Computed values

With r2SCAN meta-GGA, we obtain for Ba2PdSn3 intermetallic (space group Fmmm) an ε′(633 nm) of 3.5 and an imaginary relative permittivity (2nk) at 633 nm of 11.
With r2SCAN meta-GGA, we obtain for strontium nickel copper arsenide (Sr3Ni2Cu2As4) (space group P-3m1) an ε′(633 nm) of 4.0 and an imaginary relative permittivity (2nk) at 633 nm of 5.9.